black elemental phosphorus
functional: r²SCAN + SOC
remark: The undoped crystal's own electrons and holes change the coefficient by 10 μV/K or more up to 10¹⁹ per cm³ at 300 K, up to 10¹⁹ at 600 K and up to 10²⁰ at 900 K, and the second set's often at heavier doping and lower temperature too. Those values, of which some even have their sign reversed, hang on the gap, and on giving electrons and holes the same relaxation time. r2SCAN can close a real gap. HSE06 gives these bands a gap of 0.41 eV
electrical conductivity per relaxation time σ/τ of the undoped material at room temperature: 0.92 ×10¹⁸ per Ω m s
electrical conductivity per relaxation time σ/τ of the undoped material at 600 K: 2.3 ×10¹⁸ per Ω m s
electrical conductivity per relaxation time σ/τ of the undoped material at 900 K: 4.5 ×10¹⁸ per Ω m s

Ba₃C₃N₃Rh (space group P6₃/m, no. 176)
functional: HSE06 + SOC
electrical conductivity per relaxation time σ/τ of the undoped material at 600 K: 0.00077 ×10¹⁸ per Ω m s
electrical conductivity per relaxation time σ/τ of the undoped material at 900 K: 0.028 ×10¹⁸ per Ω m s

MnOSbSm (space group P4/nmm, no. 129), at a temperature of 300 K
functional: DFT-r2SCAN
100 × F_cubic/F_harmonic at classical thermal displacements: 18
percentage contribution of four-phonon processes to the scattering of heat-carrying phonons: 8
coherences' conductivity κC as a percentage of total lattice thermal conductivity: 2

ferric selenate (space group R-3, no. 148), at a temperature of 300 K
functional: r²SCAN+U
lattice thermal conductivity κL in the a direction: 1.3 W/(m·K)
b-direction phonon thermal conductivity kph: 1.3 W/(m·K)
lattice thermal conductivity κl in the c direction: 1.2 W/(m·K)

AlB2-type zirconium boride, positive charge carriers (holes)
functional: HSE06 + SOC
S (300 K, doping 1e+18 cm⁻³): -10 μV/K
S (300 K, doping 1e+19 cm⁻³): -10 μV/K
S (300 K, doping 1e+20 cm⁻³): -10 μV/K
S (300 K, doping 1e+21 cm⁻³): -13 μV/K

GeLiO₄Sc (space group Pnma, no. 62), positive charge carriers (holes)
functional: r²SCAN + SOC
S (300 K, doping 1e+18 cm⁻³): 695 μV/K
S (300 K, doping 1e+19 cm⁻³): 497 μV/K
S (300 K, doping 1e+20 cm⁻³): 302 μV/K
S (300 K, doping 1e+21 cm⁻³): 132 μV/K

Al₂CrInS₆ (space group C2/c, no. 15), at a temperature of 600 K
functional: DFT-r2SCAN
single-grain lattice thermal conductivity κl (a axis, 100 nm grain): 1.3 W/(m·K)
lattice thermal conductivity along the b axis within a single 100 nm grain: 1.3 W/(m·K)
grain-interior phonon thermal conductivity parallel to c at 100 nm grain size: 1.7 W/(m·K)

Ba2MgAsP (space group Cmc21), holes
functional: HSE06 + SOC
peak thermoelectric power factor per relaxation time at room temperature: 4.2 ×10¹⁰ W/(m K² s)
peak thermoelectric power factor per relaxation time at 600 K: 12 ×10¹⁰ W/(m K² s)
peak thermoelectric power factor per relaxation time at 900 K: 19 ×10¹⁰ W/(m K² s)